First-principles data

MACE-MPA-0 (machine-learned potential) run on Zr3Cr8Al (P3m1), neutral vacancy on the Cr sublattice (site 2 of 4), 36-atom cell, from the pure elements finished: formation energy = 1.75 eV
TASK run on LiO3 (lithium ozonide) (Imm2), (010) slab, 5.0 Å film finished: density of states within about 0.2 eV of the Fermi level = 0.195 states/eV per atom